Relaxed structures from a DFT study of the step SiH2Cl* → SiH2* + Cl* (earlier: SiH2Cl2 dissociates at its bond to Cl) on bare Ru(0001)

They can include metastable forms, forms that only their symmetry keeps from distorting, and reference structures, such as a clean host or a free molecule. Many lattices were held, and may come from another functional. Learned potentials proposed many of the starting structures, and made any amorphous part.

A slab (2 Cl, 2 H, 64 Ru and 1 Si atoms), relaxed in r2SCAN+rVV10 with the first 32 atoms held:
69
Lattice="10.788 0 0 -5.394 9.3427 0 0 0 20" pbc="T T F"
Ru 0 1.557 4.75
Ru 2.697 1.557 4.75
Ru 5.394 1.557 4.75
Ru 8.091 1.557 4.75
Ru -1.348 3.893 4.75
Ru 1.349 3.893 4.75
Ru 4.046 3.893 4.75
Ru 6.743 3.893 4.75
Ru -2.697 6.229 4.75
Ru 0 6.229 4.75
Ru 2.697 6.229 4.75
Ru 5.394 6.229 4.75
Ru -4.045 8.564 4.75
Ru -1.348 8.564 4.75
Ru 1.349 8.564 4.75
Ru 4.046 8.564 4.75
Ru 1.349 0.779 6.876
Ru 4.045 0.779 6.876
Ru 6.743 0.779 6.876
Ru 9.44 0.779 6.876
Ru 0 3.114 6.876
Ru 2.697 3.114 6.876
Ru 5.394 3.114 6.876
Ru 8.091 3.114 6.876
Ru -1.348 5.45 6.876
Ru 1.349 5.45 6.876
Ru 4.046 5.45 6.876
Ru 6.743 5.45 6.876
Ru -2.697 7.786 6.876
Ru 0 7.786 6.876
Ru 2.697 7.786 6.876
Ru 5.394 7.786 6.876
Ru 2.708 1.547 9
Ru 0.015 1.554 9.017
Ru 5.402 1.556 9.014
Ru 8.098 1.553 9.013
Ru -1.347 3.881 9.002
Ru 1.355 3.893 8.998
Ru 4.057 3.891 9.003
Ru 6.76 3.888 8.983
Ru -2.708 6.216 8.971
Ru 0.002 6.228 9.001
Ru 2.707 6.221 9.013
Ru 5.411 6.229 8.985
Ru -4.045 8.56 8.999
Ru -1.34 8.552 9
Ru 1.363 8.563 8.984
Ru 4.052 8.558 9.013
Ru 1.343 0.792 11.05
Ru 4.037 0.812 11.039
Ru 9.484 0.798 11.041
Ru 0.013 3.096 11.045
Ru 2.704 3.115 11.045
Ru 5.401 3.133 11.045
Ru 8.094 3.099 11.049
Ru 1.375 5.413 11.039
Ru 4.071 5.445 11.045
Ru 0.049 7.808 11.048
Ru 5.392 7.787 11.047
Ru 6.754 0.785 11.068
Ru -1.273 5.411 11.126
Ru 6.667 5.398 11.111
Ru 2.709 7.779 11.067
Ru -2.69 7.871 11.131
H -0.999 5.434 12.775
Si -2.731 6.208 12.802
H -2.535 8.086 12.783
Cl 1.366 8.572 13.006
Cl -2.783 6.178 14.842

A slab (2 Cl, 2 H, 64 Ru and 1 Si atoms), relaxed in rev-vdW-DF2 with the first 32 atoms held:
69
Lattice="10.788 0 0 -5.394 9.3427 0 0 0 20" pbc="T T F"
Ru 0 1.557 4.75
Ru 2.697 1.557 4.75
Ru 5.394 1.557 4.75
Ru 8.091 1.557 4.75
Ru -1.348 3.893 4.75
Ru 1.349 3.893 4.75
Ru 4.046 3.893 4.75
Ru 6.743 3.893 4.75
Ru -2.697 6.229 4.75
Ru 0 6.229 4.75
Ru 2.697 6.229 4.75
Ru 5.394 6.229 4.75
Ru -4.045 8.564 4.75
Ru -1.348 8.564 4.75
Ru 1.349 8.564 4.75
Ru 4.046 8.564 4.75
Ru 1.349 0.779 6.876
Ru 4.045 0.779 6.876
Ru 6.743 0.779 6.876
Ru 9.44 0.779 6.876
Ru 0 3.114 6.876
Ru 2.697 3.114 6.876
Ru 5.394 3.114 6.876
Ru 8.091 3.114 6.876
Ru -1.348 5.45 6.876
Ru 1.349 5.45 6.876
Ru 4.046 5.45 6.876
Ru 6.743 5.45 6.876
Ru -2.697 7.786 6.876
Ru 0 7.786 6.876
Ru 2.697 7.786 6.876
Ru 5.394 7.786 6.876
Ru 0.004 1.55 8.998
Ru 2.706 1.548 9.007
Ru 5.404 1.561 9.009
Ru 8.097 1.552 9.019
Ru -1.348 3.886 9.01
Ru 1.352 3.894 9.004
Ru 4.055 3.891 9.007
Ru 6.754 3.886 8.992
Ru -2.697 6.222 9.001
Ru 0.002 6.229 9.001
Ru 2.711 6.225 9.009
Ru 5.404 6.23 8.994
Ru -4.042 8.559 9.009
Ru -1.343 8.557 8.999
Ru 1.363 8.564 8.985
Ru 4.047 8.562 9.019
Ru 1.337 0.791 11.081
Ru 4.037 0.81 11.062
Ru 6.747 0.783 11.083
Ru 9.48 0.796 11.055
Ru 0.014 3.09 11.073
Ru 2.707 3.118 11.059
Ru 5.394 3.127 11.059
Ru 8.083 3.1 11.066
Ru -1.299 5.422 11.131
Ru 1.375 5.415 11.063
Ru 4.056 5.44 11.059
Ru 6.675 5.404 11.111
Ru -2.691 7.84 11.136
Ru 0.028 7.798 11.065
Ru 2.704 7.779 11.084
Ru 5.384 7.779 11.064
H -0.02 4.681 12.208
H -2.704 9.323 12.211
Si -2.733 6.202 12.84
Cl 1.361 8.575 13.007
Cl -2.688 6.22 14.894

A slab (2 Cl, 2 H, 64 Ru and 1 Si atoms), relaxed in PBEsol with the first 32 atoms held:
69
Lattice="10.788 0 0 -5.394 9.3427 0 0 0 20" pbc="T T F"
Ru 0 1.557 4.75
Ru 2.697 1.557 4.75
Ru 5.394 1.557 4.75
Ru 8.091 1.557 4.75
Ru -1.348 3.893 4.75
Ru 1.349 3.893 4.75
Ru 4.046 3.893 4.75
Ru 6.743 3.893 4.75
Ru -2.697 6.229 4.75
Ru 0 6.229 4.75
Ru 2.697 6.229 4.75
Ru 5.394 6.229 4.75
Ru -4.045 8.564 4.75
Ru -1.348 8.564 4.75
Ru 1.349 8.564 4.75
Ru 4.046 8.564 4.75
Ru 1.349 0.779 6.876
Ru 4.045 0.779 6.876
Ru 6.743 0.779 6.876
Ru 9.44 0.779 6.876
Ru 0 3.114 6.876
Ru 2.697 3.114 6.876
Ru 5.394 3.114 6.876
Ru 8.091 3.114 6.876
Ru -1.348 5.45 6.876
Ru 1.349 5.45 6.876
Ru 4.046 5.45 6.876
Ru 6.743 5.45 6.876
Ru -2.697 7.786 6.876
Ru 0 7.786 6.876
Ru 2.697 7.786 6.876
Ru 5.394 7.786 6.876
Ru -2.71 6.215 8.949
Ru 2.707 1.547 8.979
Ru 0.015 1.554 8.996
Ru 5.4 1.557 8.996
Ru 8.098 1.553 8.993
Ru -1.348 3.88 8.98
Ru 1.353 3.893 8.978
Ru 4.057 3.891 8.984
Ru 6.759 3.889 8.967
Ru 0.003 6.23 8.981
Ru 2.706 6.22 8.995
Ru 5.409 6.23 8.967
Ru -4.047 8.56 8.978
Ru -1.338 8.553 8.981
Ru 1.362 8.563 8.964
Ru 4.051 8.558 8.994
Ru 1.343 0.792 11.014
Ru 4.037 0.814 11.008
Ru 6.752 0.786 11.035
Ru 9.484 0.8 11.006
Ru 0.013 3.094 11.01
Ru 2.703 3.115 11.008
Ru 5.402 3.133 11.01
Ru 8.092 3.1 11.015
Ru 1.375 5.413 11.007
Ru 4.069 5.445 11.01
Ru 0.048 7.807 11.021
Ru 2.709 7.779 11.035
Ru 5.39 7.785 11.014
Ru -1.268 5.405 11.08
Ru 6.668 5.401 11.07
Ru -2.691 7.878 11.087
H -0.866 5.329 12.685
Si -2.708 6.219 12.747
H -2.559 8.277 12.686
Cl 1.381 8.582 12.914
Cl -2.675 6.238 14.792

A slab (2 Cl, 2 H, 64 Ru and 1 Si atoms), relaxed in r2SCAN+rVV10 with the first 32 atoms held:
69
Lattice="10.788 0 0 -5.394 9.3427 0 0 0 18" pbc="T T F"
Ru 0 1.557 4.75
Ru 2.697 1.557 4.75
Ru 5.394 1.557 4.75
Ru 8.091 1.557 4.75
Ru -1.348 3.893 4.75
Ru 1.348 3.893 4.75
Ru 4.045 3.893 4.75
Ru 6.743 3.893 4.75
Ru -2.697 6.228 4.75
Ru 0 6.228 4.75
Ru 2.697 6.228 4.75
Ru 5.394 6.228 4.75
Ru -4.045 8.564 4.75
Ru -1.348 8.564 4.75
Ru 1.348 8.564 4.75
Ru 4.045 8.564 4.75
Ru 1.348 0.779 6.876
Ru 4.045 0.779 6.876
Ru 6.743 0.779 6.876
Ru 9.44 0.779 6.876
Ru 0 3.114 6.876
Ru 2.697 3.114 6.876
Ru 5.394 3.114 6.876
Ru 8.091 3.114 6.876
Ru -1.348 5.45 6.876
Ru 1.348 5.45 6.876
Ru 4.045 5.45 6.876
Ru 6.743 5.45 6.876
Ru -2.697 7.786 6.876
Ru 0 7.786 6.876
Ru 2.697 7.786 6.876
Ru 5.394 7.786 6.876
Ru -0.001 1.555 9.011
Ru 2.7 1.559 9.016
Ru 5.414 1.558 8.99
Ru 8.091 1.558 8.998
Ru -1.353 3.895 8.992
Ru 1.359 3.883 9.003
Ru 4.055 3.9 8.989
Ru 6.754 3.891 9.002
Ru -2.696 6.22 8.99
Ru 0.01 6.231 8.999
Ru 2.71 6.23 9.022
Ru 5.4 6.213 8.998
Ru -4.036 8.555 9.003
Ru -1.349 8.555 9
Ru 1.36 8.556 8.982
Ru 4.055 8.56 9.004
Ru 9.455 0.788 11.042
Ru 1.348 5.428 11.043
Ru 4.057 5.447 11.045
Ru -1.322 5.463 11.041
Ru 0.018 7.805 11.042
Ru 5.399 7.772 11.046
Ru 1.35 0.749 11.089
Ru 4.044 0.797 11.052
Ru 6.754 0.753 11.056
Ru 8.158 3.043 11.087
Ru -0.023 3.127 11.102
Ru 2.749 3.114 11.068
Ru 5.287 3.058 11.081
Ru 6.739 5.566 11.097
Ru -2.717 7.775 11.063
Ru 2.707 7.795 11.063
H 1.347 2.295 12.093
H -2.694 9.311 12.144
Si 6.709 3.888 12.746
Cl -0.02 4.797 13.009
Cl 1.351 8.531 13.002

A slab (2 Cl, 2 H, 64 Ru and 1 Si atoms), relaxed in rev-vdW-DF2 with the first 32 atoms held:
69
Lattice="10.788 0 0 -5.394 9.3427 0 0 0 18" pbc="T T F"
Ru 0 1.557 4.75
Ru 2.697 1.557 4.75
Ru 5.394 1.557 4.75
Ru 8.091 1.557 4.75
Ru -1.348 3.893 4.75
Ru 1.348 3.893 4.75
Ru 4.045 3.893 4.75
Ru 6.743 3.893 4.75
Ru -2.697 6.228 4.75
Ru 0 6.228 4.75
Ru 2.697 6.228 4.75
Ru 5.394 6.228 4.75
Ru -4.045 8.564 4.75
Ru -1.348 8.564 4.75
Ru 1.348 8.564 4.75
Ru 4.045 8.564 4.75
Ru 1.348 0.779 6.876
Ru 4.045 0.779 6.876
Ru 6.743 0.779 6.876
Ru 9.44 0.779 6.876
Ru 0 3.114 6.876
Ru 2.697 3.114 6.876
Ru 5.394 3.114 6.876
Ru 8.091 3.114 6.876
Ru -1.348 5.45 6.876
Ru 1.348 5.45 6.876
Ru 4.045 5.45 6.876
Ru 6.743 5.45 6.876
Ru -2.697 7.786 6.876
Ru 0 7.786 6.876
Ru 2.697 7.786 6.876
Ru 5.394 7.786 6.876
Ru -0.002 1.555 9.017
Ru 2.702 1.559 9.018
Ru 5.411 1.558 8.996
Ru 8.093 1.557 9.002
Ru -1.353 3.894 8.998
Ru 1.359 3.884 9.008
Ru 4.054 3.899 8.994
Ru 6.753 3.891 9.009
Ru -2.697 6.22 8.997
Ru 0.008 6.231 9.005
Ru 2.709 6.23 9.027
Ru 5.399 6.214 9.003
Ru -4.037 8.555 9.008
Ru -1.349 8.555 9.006
Ru 1.358 8.557 8.989
Ru 4.054 8.561 9.011
Ru 1.347 0.751 11.101
Ru 4.043 0.795 11.067
Ru 6.754 0.758 11.074
Ru 9.456 0.786 11.058
Ru 8.155 3.044 11.1
Ru -0.021 3.122 11.113
Ru 2.747 3.114 11.082
Ru 5.293 3.061 11.094
Ru 1.351 5.429 11.06
Ru 4.056 5.446 11.061
Ru -1.329 5.462 11.058
Ru 6.738 5.559 11.11
Ru -2.713 7.774 11.077
Ru 0.012 7.804 11.061
Ru 2.71 7.793 11.081
Ru 5.397 7.772 11.063
H 1.352 2.294 12.131
H -2.693 9.31 12.176
Si 6.713 3.887 12.79
Cl -0.02 4.793 13.018
Cl 1.35 8.534 13.011

A slab (2 Cl, 2 H, 64 Ru and 1 Si atoms), relaxed in PBEsol with the first 32 atoms held:
69
Lattice="10.788 0 0 -5.394 9.3427 0 0 0 18" pbc="T T F"
Ru 0 1.557 4.75
Ru 2.697 1.557 4.75
Ru 5.394 1.557 4.75
Ru 8.091 1.557 4.75
Ru -1.348 3.893 4.75
Ru 1.348 3.893 4.75
Ru 4.045 3.893 4.75
Ru 6.743 3.893 4.75
Ru -2.697 6.228 4.75
Ru 0 6.228 4.75
Ru 2.697 6.228 4.75
Ru 5.394 6.228 4.75
Ru -4.045 8.564 4.75
Ru -1.348 8.564 4.75
Ru 1.348 8.564 4.75
Ru 4.045 8.564 4.75
Ru 1.348 0.779 6.876
Ru 4.045 0.779 6.876
Ru 6.743 0.779 6.876
Ru 9.44 0.779 6.876
Ru 0 3.114 6.876
Ru 2.697 3.114 6.876
Ru 5.394 3.114 6.876
Ru 8.091 3.114 6.876
Ru -1.348 5.45 6.876
Ru 1.348 5.45 6.876
Ru 4.045 5.45 6.876
Ru 6.743 5.45 6.876
Ru -2.697 7.786 6.876
Ru 0 7.786 6.876
Ru 2.697 7.786 6.876
Ru 5.394 7.786 6.876
Ru -0.002 1.553 8.988
Ru 2.701 1.559 8.991
Ru 5.413 1.557 8.97
Ru 8.093 1.557 8.976
Ru -1.353 3.895 8.973
Ru 1.359 3.884 8.983
Ru 4.054 3.9 8.969
Ru 6.754 3.892 8.986
Ru -2.696 6.22 8.971
Ru 0.009 6.232 8.979
Ru 2.709 6.229 9.001
Ru 5.399 6.215 8.977
Ru -4.037 8.554 8.981
Ru -1.349 8.555 8.981
Ru 1.36 8.556 8.962
Ru 4.055 8.561 8.986
Ru 1.352 0.751 11.047
Ru 4.041 0.796 11.018
Ru 6.755 0.756 11.025
Ru 9.455 0.787 11.008
Ru 8.158 3.041 11.049
Ru 2.748 3.11 11.03
Ru 5.287 3.057 11.041
Ru 1.346 5.426 11.012
Ru 4.057 5.445 11.011
Ru -1.324 5.461 11.011
Ru -2.717 7.778 11.027
Ru 0.015 7.806 11.013
Ru 2.708 7.795 11.031
Ru 5.399 7.773 11.011
Ru -0.02 3.128 11.064
Ru 6.738 5.567 11.057
H 1.348 2.296 12.053
H -2.696 9.315 12.102
Si 6.709 3.891 12.702
Cl -0.019 4.769 12.92
Cl 1.357 8.538 12.91
